Computed values

With LDA, we obtain for Ge3Si in P6_3mc a V/N of 21 A^3/atom.

Calculations on Fe substituting for V in VSiC2 in R3m (1 in 7) with PBE (remark: doubtful: it includes the strain energy of another functional's geometry) yield a substitution energy of 1.0 eV.

With PBE, we obtain for a neutral Bi monovacancy in Fe2BiScO6 in R3 (40-atom supercell) an average outward displacement of the defect's nearest neighbors of 0.074 Å and a greatest distance moved by any host atom of 0.343 Å.

With PW91, we obtain for a 2D sheet of TiZrS2Se2 in Pm (2-layer) (remark: doubtful) an electronic density of states near the Fermi level (within about 0.2 eV) of 0.119 states/eV per atom.

With rev-vdW-DF2, we obtain for Se3S5 in Cm a calculated band gap of 0.0 eV.

With HSE06@PBE, we obtain for rhombohedral AlBiO3 in R3c a calculated largest spacing between adjacent energy levels near the Fermi level of 3.914 eV and a calculated highest occupied to lowest unoccupied eigenvalue gap of 3.914 eV.

Calculations on Pb3C2Ge in P3m1 with PBEsol yield a V/N of 22 A^3/atom.

Calculations on the (11-20) surface of ScAlN2 in P3m1 (5.0 Å film) with HSE06 yield a calculated band gap of 2.8 eV.

With LDA, we obtain for substitutional B on the Si site (3-fold site) in Si2CGe in R3m (1-in-14 replacement) an electronic density of states near the Fermi level (within about 0.4 eV) of 0.205 states/eV per atom.

Calculations on Nb2AlC MAX phase in P63/mmc with PBEsol yield an electronic density of states near the Fermi level (within about 0.2 eV) of 0.398 states/eV per atom.

With PBE, we obtain for BN in F-43m a formation energy of -1.2 eV per atom. When BN (F-43m) is measured, the formation enthalpy is -266.8 kJ/mol (cubic (c-BN), 298 K, fluorine combustion calorimetry).

With PBEsol, we obtain for a neutral Sb antisite on the K site in K2Sb4S7 in C2/c (vs. pure elements, 26 atoms/cell) (remark: doubtful) a defect formation energy of 2.9 eV.